Calculated properties

When CrOCl (Pmmn, #59) is calculated with r2SCAN+U+rVV10, the Pugh's ductility index (B/G) is 1.40, the longitudinal wave velocity is 5.19 km s⁻¹, the shear wave velocity is 3.14 km s⁻¹, the Debye sound velocity vD is 3.47 km s⁻¹, the Debye temperature θD is 412 K and the minimum lattice contribution to the thermal conductivity is 1.0 W/(m·K).
We ran r²SCAN on Sc4CoRh3 (Pmmm, #47) and found that its maximum ρλ over the transport axes is 27.1 ×10⁻¹⁶ Ω m².